Computed values

formula & symmetry & case & method & result \\
\hline
Cu$_2$ZnIn$_2$S$_5$(010) surface & Cm, monoclinic & - & the study of adsorption in HSE06+D4 (starting from r2SCAN+rVV10's structures) & E$_{ads}$ of CO (HSE06+D4) -0.64 eV \\
Ba2CaMoO6 & Fm-3m & (110) surface, slab: large & the study of adsorption in HSE06+D4 (starting from r2SCAN's structures) & E$_{ads}$ of CO (HSE06+D4) -0.38 eV \\
rubidium trimolybdate(110) surface & C2/c, monoclinic & - & the study of adsorption in HSE06+D4 (starting from r2SCAN's structures) & E$_{ads}$ of CO (HSE06+D4) -0.20 eV \\
Ge3Te4 & R-3m & (0001) surface, slab: large & the study of adsorption in HSE06+D4 (starting from r2SCAN+rVV10's structures) & E$_{ads}$ of CO (HSE06+D4) -0.12 eV \\
YPaO$_4$(112) surface & I4$_1$/amd, tetragonal & - & the study of adsorption in HSE06+D4 (starting from r2SCAN's structures) & E$_{ads}$ of CO (HSE06+D4) -0.35 eV \\
LiAg5Cd4 & P-1 & (001) surface & the study of adsorption in HSE06+D4 (starting from r2SCAN's structures) & E$_{ads}$ of CO (HSE06+D4) -0.28 eV \\
CdZnS$_2$(112) surface & P$\bar{4}$m2, tetragonal & - & the study of adsorption in HSE06+D4 (starting from r2SCAN+rVV10's structures) & E$_{ads}$ of CO (HSE06+D4) -0.38 eV \\
AgS$_2$(100) surface & Pa$\bar{3}$, cubic & - & the study of adsorption in HSE06+D4 (starting from r2SCAN's structures) & E$_{ads}$ of CO (HSE06+D4) -0.65 eV \\
Nb$_6$RhPd(100) surface & Pm$\bar{3}$, cubic & - & the study of adsorption in HSE06+D4 (starting from r2SCAN's structures) & E$_{ads}$ of CO (HSE06+D4) -3.314 eV \\
tetragonal bismuth oxide bromide(001) surface & - & - & the study of adsorption in HSE06+D4 (starting from r2SCAN+rVV10's structures) & E$_{ads}$ of CO (HSE06+D4) -0.17 eV \\
LaGdO$_2$(0001) surface & R$\bar{3}$m, rhombohedral & slab: large & the study of adsorption in HSE06+D4 (starting from r2SCAN's structures) & E$_{ads}$ of CO (HSE06+D4) -2.70 eV \\
NaCl-type cesium iodide(100) surface & - & - & the study of adsorption in HSE06+D4 (starting from r2SCAN+rVV10's structures) & E$_{ads}$ of CO (HSE06+D4) -0.16 eV \\
Rb$_4$Au$_6$Se$_3$S$_2$(10$\bar{1}$2) surface & P$\bar{6}$2c, hexagonal & slab: large & the study of adsorption in HSE06+D4 (starting from r2SCAN+rVV10's structures) & E$_{ads}$ of CO (HSE06+D4) -0.12 eV \\
beta-aluminium titanate(011) surface & Cmcm, orthorhombic & - & the study of adsorption in HSE06+D4 (starting from r2SCAN's structures) & E$_{ads}$ of CO (HSE06+D4) -0.47 eV \\
Cs$_3$GeTe$_3$(010) surface & C2/c, monoclinic & - & the study of adsorption in HSE06+D4 (starting from r2SCAN+rVV10's structures) & E$_{ads}$ of CO (HSE06+D4) -0.28 eV \\
zinc-blende GaP & F-43m & (110) surface & the study of adsorption in HSE06+D4 (starting from r2SCAN's structures) & E$_{ads}$ of CO (HSE06+D4) -0.46 eV \\
CsAgO(110) surface & I4/mmm, tetragonal & - & the study of adsorption in HSE06+D4 (starting from r2SCAN's structures) & E$_{ads}$ of CO (HSE06+D4) -1.80 eV \\
α-bismuth monobromide(10$\bar{1}$) surface & - & - & the study of adsorption in HSE06+D4 (starting from r2SCAN+rVV10's structures) & E$_{ads}$ of CO (HSE06+D4) -0.17 eV \\
TiTaB$_3$(131) surface & Cmcm, orthorhombic & - & the study of adsorption in HSE06+D4 (starting from r2SCAN's structures) & E$_{ads}$ of CO (HSE06+D4) -2.27 eV \\
Ga$_2$SiS(110) surface & I$\bar{4}$2d, tetragonal & - & the study of adsorption in HSE06+D4 (starting from r2SCAN's structures) & E$_{ads}$ of CO (HSE06+D4) -0.41 eV \\
LaZn$_2$PN$_4$(001) surface & I$\bar{4}$2m, tetragonal & slab: large & the study of adsorption in HSE06+D4 (starting from r2SCAN's structures) & E$_{ads}$ of CO (HSE06+D4) -1.53 eV \\
La$_3$BeInS$_7$(10$\bar{1}$0) surface & P6$_3$, hexagonal & slab: large & the study of adsorption in HSE06+D4 (starting from r2SCAN's structures) & E$_{ads}$ of CO (HSE06+D4) -0.46 eV \\
Li$_3$Al$_2$VO$_6$(131) surface & C2/m, monoclinic & - & the study of adsorption in HSE06+D4 (starting from r2SCAN's structures) & E$_{ads}$ of CO (HSE06+D4) -0.73 eV; E$_{ads}$ of H$_2$O (HSE06+D4) -0.79 eV; adsorption energy of CO relative to that of H$_2$O at the HSE06-D4 level 0.07 eV \\
RbCuO(110) surface & I4/mmm, tetragonal & - & the study of adsorption in HSE06+D4 (starting from r2SCAN's structures) & E$_{ads}$ of CO (HSE06+D4) -1.42 eV \\